DFT results

1. Cd₂Sc in P6/mmm: r2SCAN largest site-resolved magnetic moment 0.31 μ_B, magnetization 0.08 T, Fermi-level spin polarization magnitude 35 %, energy of the lowest non-ferromagnetic order relative to the ferromagnetic state 6 meV per magnetic atom
2. BiCo₁₆Si₁₅ in Fm3̄m: r2SCAN largest site-resolved magnetic moment 0.97 μ_B, magnetization 0.45 T, Fermi-level spin polarization magnitude 58 %, energy of the lowest non-ferromagnetic order relative to the ferromagnetic state 6 meV per magnetic atom
3. FeIrO₆Sr₂ in P1̄: r2SCAN largest site-resolved magnetic moment 3.80 μ_B, magnetization 0.67 T, Fermi-level spin polarization magnitude 100 %, energy of the lowest non-ferromagnetic order relative to the ferromagnetic state 26 meV per magnetic atom
4. inverse trirutile Cr₂O₆W in P4₂/mnm: r2SCAN+U+rVV10 largest site-resolved magnetic moment 2.39 μ_B, magnetization 0.00 T, energy of the lowest non-ferromagnetic order relative to the ferromagnetic state -11 meV per magnetic atom; vs experiment: ordered moment 2.1 μB (tetragonal, for Cr, neutron diffraction)
5. Dy₂InTe in P4/mmm: r2SCAN (remark: 4f moments left out) largest site-resolved magnetic moment 0.22 μ_B, magnetization 0.00 T, Fermi-level spin polarization magnitude 0.00 %, energy of the lowest non-ferromagnetic order relative to the ferromagnetic state -11 meV per magnetic atom
6. Ga₂Ni₃Zr in P6₃/mmc: r2SCAN (remark: the magnetic order is undecided) largest site-resolved magnetic moment 0.25 μ_B, magnetization 0.00 T, Fermi-level spin polarization magnitude 0.00 %, energy of the lowest non-ferromagnetic order relative to the ferromagnetic state -2 meV per magnetic atom
7. OSrY₂ in R3̄m: r2SCAN largest site-resolved magnetic moment 0.12 μ_B, magnetization 0.00 T, Fermi-level spin polarization magnitude 0.00 %
8. Ca₂₃CuO₃₂Sn₄ in Amm2: r2SCANh (remark: the magnetic order is undecided) largest site-resolved magnetic moment 0.72 μ_B, magnetization 0.01 T
9. Cd₃IrO₆ in R3̄: r2SCAN largest site-resolved magnetic moment 1.12 μ_B, magnetization 0.00 T, energy of the lowest non-ferromagnetic order relative to the ferromagnetic state -71 meV per magnetic atom
10. C₁₆CaCo₁₅O₄₈ in R3̄: r2SCAN+U largest site-resolved magnetic moment 2.65 μ_B, magnetization 0.05 T, energy of the lowest non-ferromagnetic order relative to the ferromagnetic state -6 meV per magnetic atom
11. SbScZr₂ in I4̄: r2SCAN (remark: the magnetic order is undecided) largest site-resolved magnetic moment 0.21 μ_B, magnetization 0.07 T, Fermi-level spin polarization magnitude 28 %, energy of the lowest non-ferromagnetic order relative to the ferromagnetic state 1 meV per magnetic atom
12. CuMg8Cd16Zn7Se32 in C2: r2SCAN+rVV10 (remark: the magnetic order is undecided) largest site-resolved magnetic moment 0.38 μ_B, magnetization 0.01 T, energy of the lowest non-ferromagnetic order relative to the ferromagnetic state 0.0 meV per magnetic atom
13. Ag8Cd15Al8ReO32 in P1: r2SCAN (remark: the magnetic order is undecided) largest site-resolved magnetic moment 1.30 μ_B, magnetization 0.04 T, energy of the lowest non-ferromagnetic order relative to the ferromagnetic state 0.0 meV per magnetic atom
14. Mg2MnWO6 in R3: r2SCAN+rVV10 largest site-resolved magnetic moment 3.97 μ_B, magnetization 0.00 T, energy of the lowest non-ferromagnetic order relative to the ferromagnetic state -14 meV per magnetic atom
15. CoMn in P4/nmm: r2SCAN largest site-resolved magnetic moment 3.48 μ_B, magnetization 0.00 T, Fermi-level spin polarization magnitude 0.00 %, energy of the lowest non-ferromagnetic order relative to the ferromagnetic state -121 meV per magnetic atom
16. CrPt₈ in I4/mmm: r2SCAN largest site-resolved magnetic moment 2.92 μ_B, magnetization 0.20 T, Fermi-level spin polarization magnitude 37 %, energy of the lowest non-ferromagnetic order relative to the ferromagnetic state 37 meV per magnetic atom